C₇Sc₄Ta₃ [R-3m, #166] / DFT (r2SCAN) / elastic shear modulus: 165 GPa / Young modulus: 399 GPa
Cu4Al [I4/m] / DFT (r2SCAN) / cell volume per atom: 12 Å³ per atom
As₂Ir₂Sr(103) [I4/mmm, #139] / DFT (r2SCAN) / E_vac − EF: 3.9 eV
La₇N₁₄NaZr₆ [R-3, #148] / DFT (r2SCAN) / elastic shear modulus: 101 GPa / Young modulus: 252 GPa
AuIn₁₅Mo₈O₄₈ [Cm, #8] / r2SCANh / computed energy gap including spin-orbit interaction: 2.09 eV / D_calc: 6.54 g cm⁻³
Pt₅Te₄ [I4/m, #87] / DFT (r2SCAN) / cell volume per atom: 23 Å³ per atom
As₃Ga₄Sb [P-43m, #215] / r2SCAN+rVV10 / ΔHf: -0.4 eV/atom
CH3NH3TlGe2Cl6 [P1] / hybrid DFT (HSE06) / computed minimum direct band gap: 3.80 eV
Hf2As4O13 [P21], start: r²SCAN / GW (G₀W₀@r2SCAN) / computed electronic band gap: 5.7 eV
AlN₂Sc [R-3m, #166], neutral missing nitrogen atom, under nitrogen-rich conditions / DFT (r2SCAN) / E_form: 4.0 eV
CuNi₃O [Pm-3m, #221] / DFT (r2SCAN) / magnetization M: 0.0 μB per atom
CoO₇Sn₃ [P-1, #2] / DFT (r2SCAN) / elastic shear modulus: 74 GPa / Young modulus: 196 GPa
Ni3Ge2Si [Pmmn] / DFT (r2SCAN) / incompressibility: 160 GPa
BaMgO2 [Cmcm] / DFT (r2SCAN) / elastic shear modulus: 45 GPa / Young modulus: 117 GPa
AgBiI₄ (silver bismuth tetraiodide) [P2/c, #13], (110) facet / r2SCAN+D4 / specific surface energy: 0.2 J/m²
Cu₃SbSe₃(100) [Pnma, #62] / r2SCAN+rVV10 / specific surface energy: 0.4 J/m²
CF₃₅OP₇S [P3m1, #156] / r2SCAN+rVV10 / ΔHf: -2.7 eV/atom
L10 NiPt [P4/mmm, #123] / DFT (r2SCAN) / cell volume per atom: 13 Å³ per atom
MoN₂ (molybdenum dinitride) [P6₃/mmc, #194] / DFT (r2SCAN) / cell volume per atom: 9 Å³ per atom
Cs₂MgTe₂ [Ibam, #72] / r2SCAN+rVV10 / magnetization M: 0.0 μB per atom
BPd₄Sr [P6/mmm, #191] / DFT (r2SCAN) / incompressibility: 124 GPa
BrF₂Gd₂O₃Y [P-3m1, #164] / r2SCAN+rVV10 / highest magnetic moment on any atom: 6.86 μB / magnetisation μ0M: 0.00 T / energy by which FM order is favored over the best competing order: -2 meV per magnetic atom
CsGe₂Ni₂ [I4/mmm, #139] / DFT (r2SCAN) / magnetization M: 0.0 μB per atom
Br₂Ca₂F₄Sr [I4/mmm, #139] / hybrid DFT (HSE06) / computed minimum direct band gap: 6.04 eV
Mg5Rh2Pt4Sn [P4/mmm], (106) surface / DFT (r2SCAN) (remark: on (106), nearest to Rh) / r²SCAN barrier height ΔE‡ for dissociating adsorbed H₂S: 0.06 eV / r2SCAN TS energy for H₂S dissociation relative to the gas-phase molecule and clean surface: -0.69 eV
IrO3 [Im-3] / DFT (r2SCAN) / highest magnetic moment on any atom: 0.56 μB / magnetisation μ0M: 0.41 T / absolute spin polarisation at the Fermi level: 4 % / energy by which FM order is favored over the best competing order: 23 meV per magnetic atom
AuHg [Pm-3m] / DFT (r2SCAN) / magnetization M: 0.0 μB per atom
Te3SO12 [P21] / r2SCAN+D4 / cell volume per atom: 12 Å³ per atom
SbSn₄Te₂ [R3m, #160] / DFT (r2SCAN) / magnetization M: 0.0 μB per atom
TaP (tantalum phosphide) [I4₁md, #109], (103) facet / DFT (r2SCAN) / specific surface energy: 2.5 J/m²
Hf₂O₃Te [Pca2₁, #29] / r2SCAN+rVV10 / magnetization M: 0.0 μB per atom
PaAlC2 [P3m1] / DFT (r2SCAN) / ΔHf: -0.2 eV/atom